{"formula": "B1-MoN", "sg": "Fm-3m", "xc": "DFT (r2SCAN)", "remark": "doubtful: it includes the strain energy of another functional's geometry", "relative energy E_rel (reference: P63/mmc structure) [meV per atom]": 428.2}
{"formula": "CuSe", "sg": "No. 129", "xc": "r²SCAN+D4", "remark": "doubtful: it includes the strain energy of another functional's geometry", "relative energy E_rel (reference: P63/mmc structure) [meV per atom]": 51.64}
{"formula": "cubic diamond (C)", "xc": "DFT (PBE)", "remark": "doubtful: it includes the strain energy of another functional's geometry", "relative energy E_rel (reference: P63/mmc structure) [meV per atom]": 98.61}
{"formula": "R8 Ge", "sg": "No. 148", "xc": "MACE-MPA-0 (machine-learned potential)", "relative energy E_rel (reference: P63/mmc structure) [meV per atom]": 132.9}
{"formula": "GaS", "sg": "No. 194", "case": "started as NiAs type", "xc": "PBE+D3(BJ)", "remark": "doubtful", "relative energy E_rel (reference: P63/mmc structure) [meV per atom]": 246.7}
{"formula": "β-Sn", "xc": "GFN1-xTB (tight binding)", "relative energy E_rel (reference: P63/mmc structure) [meV per atom]": -680.8}
{"formula": "cubic TiSrO3", "xc": "DFT-LDA", "relative energy E_rel (reference: P63/mmc structure) [meV per atom]": -61.54}
{"formula": "BN", "sg": "No. 42", "xc": "DFT-LDA", "relative energy E_rel (reference: P63/mmc structure) [meV per atom]": 0.17}
{"formula": "anatase-type SnO2", "xc": "MACE-MPA-0 (machine-learned potential)", "relative energy E_rel (reference: P63/mmc structure) [meV per atom]": -393.5}
{"formula": "Hf2N2S", "sg": "No. 71", "xc": "DFT-LDA", "remark": "doubtful: it includes the strain energy of another functional's geometry", "relative energy E_rel (reference: P63/mmc structure) [meV per atom]": 89.86}
{"formula": "TiSb", "sg": "No. 194", "case": "started as wurtzite", "xc": "SCAN", "remark": "doubtful: it includes the strain energy of another functional's geometry", "relative energy E_rel (reference: P63/mmc structure) [meV per atom]": 398.5}
{"formula": "WC-type VN", "xc": "DFT-LDA", "remark": "doubtful: it includes the strain energy of another functional's geometry", "relative energy E_rel (reference: P63/mmc structure) [meV per atom]": -75.76}